Simulation summary

r2SCAN predicts that ZrMo2O8 in P-3m1 has a 4d-projected electron count per Zr site in the occupied bands of 1.6, a VBM-referenced center of mass of the occupied Zr 4d partial DOS of -2.97 eV, a 4d-projected electron count per Mo site in the occupied bands of 3.4, a VBM-referenced center of mass of the occupied Mo 4d partial DOS of -3.42 eV, a 2p-projected electron count per O site in the occupied bands of 4.7 and a VBM-referenced center of mass of the occupied O 2p partial DOS of -1.75 eV. r2SCAN gives PtIrMgSc in P4mm, No. 99 a Sc 3d projected DOS at the Fermi level (states/eV per Sc atom) of 0.21, an Ir 5d projected DOS at the Fermi level (states/eV per Ir atom) of 0.15 and a Pt 5d projected DOS at the Fermi level (states/eV per Pt atom) of 0.087. r2SCAN gives Al$_4$Zr$_2$C$_5$ in R$\bar{3}$m, No. 166 a density of states at the Fermi level of 0.17 per eV per atom. r2SCAN predicts that Pd$_2$SrBa$_4$ in Ima2, No. 46 has a formation energy per atom of -0.3 eV/atom. r2SCAN gives Zn$_2$Ni$_5$Nb in I4/mmm, No. 139 an absorptive part of the interband relative permittivity at 3 eV of 18 and an absorptive part of the interband relative permittivity at 5 eV of 6.9. r2SCAN predicts that Zn9In3Ga2 in Immm has a CIE L* of 95, an a* of 1, a b* value of -1 and a CIELAB chroma of 2. r2SCAN+U gives BaCoRhO6 in P1 a C$_{44}$ of 35.9 GPa, a C$_{55}$ of 33.8 GPa, a C$_{66}$ of 50.5 GPa, a C$_{14}$ of -0.4 GPa, a C$_{15}$ of 17.6 GPa and a C$_{16}$ of 5.7 GPa. r2SCAN gives Al$_5$Ag$_4$Ba$_2$Li in Amm2, No. 38 a Re(ε) at 633 nm of -2.5 and an absorptive part ε$_2$ of the complex permittivity for 633 nm light of 25. r2SCAN gives Mo$_3$ThCdO$_{12}$ in P6$_3$/m, No. 176 a formation energy per atom of -2.4 eV/atom. r2SCAN predicts that HfFeRuGa in I-4m2 has a nearest-neighbour Fe–Ga distance of 2.67 angstrom, a nearest-neighbour Hf–Fe distance of 2.67 angstrom and a nearest-neighbour Hf–Ru distance of 2.67 angstrom. r2SCAN predicts that Mg2Pd5Si in Pbam has a 4d-projected electron count per Pd site in the occupied bands of 9.5, an occupied Pd 4d band center relative to the Fermi level of -3.44 eV, a 3p-projected electron count per Si site in the occupied bands of 3.0 and an occupied Si 3p band center relative to the Fermi level of -4.36 eV. r2SCAN+rVV10 gives LiXe$_3$F$_{12}$As in P2$_1$, No. 4 a principal component of the electric field gradient at the lithium site of -0.034 ×10²¹ V/m², an EFG asymmetry parameter η at the Li site of 0.91, a magnitude of the Li quadrupole coupling constant of 0.033 MHz, a highest pure quadrupole resonance frequency of lithium of 0.019 MHz, a principal component of the electric field gradient at the arsenic site of 3.02 ×10²¹ V/m² and an EFG asymmetry parameter η at the As site of 0.08. r2SCAN gives Ta3Rh7 in C2/m a reflectivity (450 nm) of 60 %, a reflectivity (550 nm) of 58 %, a reflectivity (633 nm) of 57 % and a reflectivity (650 nm) of 57 %. r2SCAN gives Ga$_3$Co$_2$Y$_2$ in C2/m, No. 12 a largest sphere-integrated spin magnetic moment of 0.96 Bohr magnetons. r2SCAN shifted to the HSE06 gap gives lanthanum oxysulphide (La$_2$O$_2$S) in P6$_3$/mmc, No. 194 a direct absorption edge (α = 1 μm⁻¹) of 4.25 eV, a calculated absorption onset relative to the band gap of 0.35 eV, a direct absorption edge (α = 10 μm⁻¹) of 4.77 eV, an α$_{dir}$(589 nm) of 0.00 per μm and a photovoltaic efficiency limit of a 0.5 μm film from direct optical transitions of 0.0 %. r2SCAN+rVV10 shifted to the HSE06 gap predicts that Ca2GeS4 in Pnma has a long-wavelength limit of the optical refractive index n$_∞$ of 2.11, an ion-clamped dielectric constant of 4.45, a refractive index at a wavelength of 589 nm of 2.18, an optical anisotropy Δn in the long-wavelength limit of 0.057, an optical birefringence at 589 nm of 0.067 and an Abbe number V$_d$ of 21.